Simulation summary

HSE06-D3(BJ)//r2SCAN+rVV10 predicts that the etch step (*N)2(*NH)SiH + HF(g) → (*N)2(*NH)SiF + H2(g) (HF replacing H) on β-Si3N4(0001) with 6.0 NH2 and 6.0 NH per nm² (1.50 nm² cell) (remark: not checked against measurements) has an adsorption energy before reaction (negative if bound) of -0.73 eV.

r2SCAN+rVV10 on r2SCAN geometries gives an extra Na atom in amorphous Sc2O3 (Fermi level at mid-gap) (remark: not checked against measurements; a learned potential made the glass) a most stable charge state of 1 e.

ωB97X-D3(BJ) predicts that the reactant complex of the gas-phase protolysis TaH3Cp2 + HCOOH → TaH3(HCOO)Cp + CpH (spin-zero state) has an entropy at 298 K and 1 bar relative to the separated reactants of -153.5 J/(mol K) and a total Hirshfeld charge on the first reactant's atoms of 0.07 e.

r2SCAN gives I in an interstitial position (I(i)) in TaC (tantalum monocarbide) in Fm-3m, cubic (kick-out configuration with I on the C site, in equilibrium with 1 bar HI and 1 bar H2, provided no compound precipitates) (remark: not checked against measurements; the small cell strains the interstitial, raising its energy) a log10 of the solubility in I atoms per host atom (100 °C) of -198.8, a log10 of the solubility in I atoms per host atom (400 °C) of -112.5 and a log10 of the solubility in I atoms per host atom (800 °C) of -72.4.

r2SCAN gives an O atom (bonded to 1 In and 3 Zn; 3.34 Å from the defect) at interstitial H (charge +1; as a hydroxyl; nearest metals Zn at 2.5 Å, Zn at 2.6 Å, In at 2.8 Å, In at 2.8 Å and In at 3.2 Å) in amorphous In-Ga-Zn oxide (In:Ga:Zn = 2:1:2) (remark: such values missed their lab check; a learned potential made the glass; includes a lasting rearrangement of the glass) a quadrupole coupling C_Q of ¹⁷O of -2.91 MHz and a field-gradient asymmetry η of 0.61.

HISS + one-dimensional multiphonon theory with HSE06 coupling gives a pair made of a substitutional O impurity at the N site and H in an interstitial position (O(N)–H(i)) in GaN (gallium(III) nitride) (net magnetization 1 μB (q = +1), 0 μB (q = 0), metastable geometry for q = 0) (remark: one charge is never the lowest (negative U); the pair isn't bound at some charges; near or past the s-wave limit, so it only shows fast capture; such values missed their lab check badly, and real capture can be far faster) a direct multiphonon capture cross-section at 300 K (electron capture at charge +1) of 1.3e-12 cm².

HISS predicts that H interstitial near SiO2 on both polar faces of Al0.25Ga0.75N (3.6 Å into amorphous SiO2 from interface 2 (N face, (000-1), of Al0.25Ga0.75N against SiO2), bonded to 1 O at charge +1 and to 1 Ga at charge -1, E_F at the Al0.25Ga0.75N VBM, vs. H2 molecules) (remark: one site in one model; includes a wider rearrangement of the stack; not checked against measurements) has a formation energy (charge -1) of 3.97 eV.

HSE06 on r2SCAN+rVV10 geometries predicts that P21/c HfO2 with 12.5% of the cations replaced by Y and 6.25% by Mo (stress-free, Hf26Y4Mo2O64 SQS supercell, one configuration) (remark: not checked against measurements) has an energy relative to the polar Pca21 phase of -47.7 meV per formula unit.

r2SCAN + harmonic transition-state theory gives B(i) migration in Zr (zirconium) in P63/mmc, hexagonal (in the (001) plane, along the fastest direction, B2H6 and H2 at 1 bar each, hypothetical dilute solid solution with no compound phases) (remark: this method missed its lab check on diffusivities; beyond the dilute limit, so only a formal value) a log10 of the permeability in atoms/(m s) (100 °C) of 17.1, a log10 of the permeability in atoms/(m s) (400 °C) of 22.1 and a log10 of the permeability in atoms/(m s) (800 °C) of 24.5.

r2SCAN+rVV10 predicts that the reaction AlMe3 → AlMe2* + Me* (dissociative adsorption) on clean Cu(110) (slab model with a 1.08 nm² lateral cell) (remark: not checked against measurements) has an adsorption energy before reaction (negative if bound) of -1.88 eV and a reaction energy (from the separated reactants to the product) of -1.80 eV.

HSE06-D3(BJ)//r2SCAN+rVV10 predicts that the etch step (*Ge)GeF3 + HF(g) + H2O(g) → *GeH + GeF4(g) + H2O(g) (HF breaking the last Ge-Ge back bond, with H2O as the proton's relay; once the site has reacted with 2 HF) on hydrogen-terminated germanium (111) with one Ge-H bond per top-layer atom (simulation box with 1.25 nm² in-plane area) (remark: not checked against measurements) has a co-adsorption energy of both molecules before reaction (negative if bound) of -0.86 eV and a reaction energy (from the separated reactants to the separated products, at the best site found) of 0.24 eV.

PBEsol ΔSCF on r2SCAN+rVV10 geometries predicts that a C atom (bonded to 2 H, C and S) of intact adsorbed BuSH on fluorinated monoclinic HfO2(-111) with a surface F density of 18.3 × 10¹⁴ cm⁻² (coverage = 0.76/nm2) (remark: its lab check passed, but had no case like this; the surface is metastable, as it has a lower form; a bond of the surface opens) has a core-level C 1s binding energy (from the vacuum level of the adsorbate-free surface, calibrated to one measured line) of 291.23 eV.

r2SCAN+rVV10 predicts that wurtzite-structure GaN containing 12.5 at.% calcium and 12.5 at.% germanium relative to total cations (0 GPa, Ga36Ca6Ge6N48 quasirandom supercell, single configuration, one polar domain) (remark: not checked against measurements) has an elastic constant C11 of 292 GPa, an elastic constant C12 of 128 GPa, an elastic constant C13 of 101 GPa, an elastic constant C33 of 309 GPa and an elastic constant C44 of 78 GPa.

HISS predicts that V_O with added N near the a-HfO2/a-SiO2 interface (d_int = 1.2 Å (in a-HfO2, from interface #1)) (remark: one site in one model; a metastable level in HSE06; includes a wider rearrangement of the stack; the same calculation in HSE06 missed its lab check) has a transition level above valence band of amorphous HfO2 (+2/+1) of 3.09 eV and a transition level above valence band of amorphous HfO2 (+1/0) of 2.39 eV.

HISS predicts that a substitutional Al impurity at the B site (Al(B)) in h-boron nitride in P63/mmc, hexagonal (total magnetic moment 0 μB for q = 0 and 1 μB for q = -1) (remark: one charge is never the lowest (negative U); one vibration describes it poorly; from an extrapolated curve; such barriers missed their lab check, and real ones can be far lower) has a classical capture barrier from the configuration-coordinate curves (electron capture at charge 0) of 0.27 eV, a Marcus capture barrier (electron capture at charge 0) of 0.24 eV and a Marcus capture barrier (hole capture at charge -1) of 2.47 eV.

r2SCAN predicts that an O atom (bonded to 3 In and 1 Zn; 3.68 Å from the defect) at interstitial H (charge +1; as a hydroxyl; nearest metals Zn at 2.3 Å, In at 2.4 Å, In at 2.6 Å, In at 2.7 Å and In at 3.5 Å) in amorphous In-Ga-Zn oxide (In:Ga:Zn = 3:2:1) (remark: such values missed their lab check; a learned potential made the glass) has a quadrupole coupling C_Q of ¹⁷O of 2.27 MHz and a field-gradient asymmetry η of 0.52.

r2SCAN predicts that V_O with added Se near the a-Al2O3/a-InGaZnO4 interface (d_int = 0.2 Å (in a-InGaZnO4, from interface #1)) (remark: one site in one model; not checked against measurements) has a binding energy (positive if bound) relative to a free Se atom (charge 0 before and after) of 2.22 eV.

r2SCAN gives a substitutional vanadium impurity at the Y site in cubic yttrium(III) oxide (Y site in a shell of 6 O, mean radius 2.28 Å, charge states +2 and +1 with net moments of 0 μB and 1 μB respectively) a mass-weighted displacement ΔQ between the charge states (+2/+1) of 2.71 amu^½ Å and a largest displacement of an atom between the charge states (+2/+1) of 0.15 Å.

binary-encounter-Bethe (BEB) theory on G0W0 levels//ωB97X-D3(BJ) predicts that gaseous AlBr2 (name: aluminium dibromide) (remark: this method missed its lab check) has a peak total electron-impact ionization cross section of 11.9 Å².

r2SCAN+rVV10 on r2SCAN geometries gives the recoil ejection of F from the surface of F-modified Al(110) (1.1 F nm⁻² added to the bare surface) (outermost F coordinated to 1 Al of the surface, kicked straight out along the normal, lateral cell area 0.90 nm², 0 K) (remark: the same calculation in r2SCAN missed its lab check on differences between elements' cohesive energies) a frozen-atom removal energy (to take neutral F far away with every atom frozen) of 5.54 eV.

r2SCAN gives an ordered alloy with Sb on 1 of 16 Si sites in Si in Fd-3m (neutral Si15Sb cell of symmetry F-43m) (remark: good to about 1 Å³) a volume change per Sb atom (from the pure host) of 10.0 Å³.

RPBE//rev-vdW-DF2 gives Rh(100) bearing an EtCp adlayer (slab area 1.82 × 10⁻¹⁴ cm² per cell) (remark: not checked against measurements; a forced packing, past saturation; lies above a mixture of thinner and denser layers in rev-vdW-DF2) a mean formation energy per adsorbate (3.3 per nm², against CH4(g) and H2(g)) of 7.88 eV.

harmonic transition-state theory on rev-vdW-DF2 predicts that the reaction AlH(CH3)2* → Al(CH3)2* + H* on Al/Ni-terminated NiAl(110) precovered with 3.7 (Cp) per nm² (slab area 1.64 × 10⁻¹⁴ cm² per cell) (remark: this method missed its lab check on clean surfaces' barriers; the layer rearranges into a higher form than its reference, and a lower one may exist) has a log10 of the forward rate constant in s⁻¹ (200 °C) of 10.3, a log10 of the forward rate constant in s⁻¹ (300 °C) of 10.9 and a log10 of the forward rate constant in s⁻¹ (400 °C) of 11.3.

r2SCAN predicts that NiSi2 (nickel disilicide) in Fm-3m, cubic (CaF2 prototype, tensile axis ∥ [111], all other σ_ij = 0) (remark: past the first instability in r2SCAN) has a strain energy (at 27.5% tensile strain) of 351.5 meV/atom, a strain energy (at 30% tensile strain) of 399.7 meV/atom and a strain energy (at 32.5% tensile strain) of 446.5 meV/atom.

r2SCAN on PBEsol geometries gives Rh randomly substituted for Mo in Mo (molybdenum) in Im-3m, cubic (3.0 defects per 100 lattice sites) a rough share of the projected density of states at the Fermi level (on Mo) of 93 % and a rough share of the projected density of states at the Fermi level (on Rh) of 8 %.

HISS gives N at the O site near the SiO2-on-GaN polar-face interfaces (GaN(0001)/a-SiO2, Ga face, interface 1, 2.3 Å into a-SiO2, site coordinated by 2 Si) (remark: one site in one model; the same calculation in HSE06 missed its lab check) an effective correlation energy U (charge 0) of 1.94 eV.

HSE06 on r2SCAN+rVV10 geometries predicts that a perovskite BaZrO3 supercell of 8 formula units with 1 Zr replaced by Y and another 1 by Nb (lowest in energy of the arrangements tried, relaxed to σ_ij = 0, P4/m space group) (remark: not checked against measurements) has a calculated band gap of 4.10 eV.

B3LYP-D4/C-PCM gives the first transition state of the Si-N bond-breaking wet-etch reaction of Si(OH)3-NHSi(OH)3 (SiN_x cluster model) with aqueous H2F3⁻ (3 further explicit waters, etchant at 1 mol/L, associative path; at this point: Si-F forms and H transfer) a Si-N distance (bond to the leaving group) of 1.830 Å, a magnitude of the imaginary frequency of 156 cm-1, a Si-F distance (forming bond) of 2.377 Å and an angle between the forming bond and the bond to the leaving group of 175 degrees.

optB88-vdW//rev-vdW-DF2 gives the reaction Pt(CH3)3(Cp)* → Pt(CH2)(CH3)2(Cp)* + H* on Si-terminated PtSi(011) (axes b < a < c) precovered with 3.8 N(CH3)2 per nm² (slab area 1.58 × 10⁻¹⁴ cm² per cell) (remark: the same calculation in rev-vdW-DF2 missed its lab check on clean surfaces' barriers; it binds differently on the clean surface) an energy of the transition state less that on the clean surface, both relative to the gas of 0.64 eV.

RPBE predicts that Si diffusion along the Σ11 (332)[1-10] symmetric tilt grain boundary in bcc W (remark: the same calculation in r2SCAN missed its lab check) has a segregation energy from its most stable site in bulk W (negative if bound) of -1.16 eV.

r2SCAN predicts that an O atom (bonded to 2 In and 2 Zn; 2.34 Å from the defect) at interstitial H (charge -1; as H on metal; nearest metals In at 1.8 Å, In at 2.1 Å, Zn at 2.2 Å, Zn at 2.4 Å and Zn at 3.2 Å) in amorphous oxide with a metal composition of In:Ga:Zn = 1:1:4 (remark: not checked against measurements; a learned potential made the glass; usually not the lowest form at this charge; without the cell's charged background, about 0.2 eV higher per unit of positive charge; with the core hole its sign may differ) has an initial-state O 1s binding-energy shift (relative to its element's mean in the defect-free film) of 0.18 eV and an initial-state O 1s binding-energy shift (relative to the same atom without the defect) of -0.33 eV.

HSE06 gives a vacancy of O next to a vacancy of O in HfZrO4 in Pc (on the O site with 2 Hf + 1 Zr neighbours at a mean 2.11 Å and the O site with 2 Hf + 2 Zr neighbours at a mean 2.19 Å, net spin 0 μB at charge -2 and 1 μB at charge -3) (remark: one charge is never the lowest (negative U); the carrier changes its orbital on the way; such barriers missed their lab check, and real ones can be far lower) a classical capture barrier from the configuration-coordinate curves (electron capture at charge -2) of 0.09 eV and a Marcus capture barrier (electron capture at charge -2) of 0.08 eV.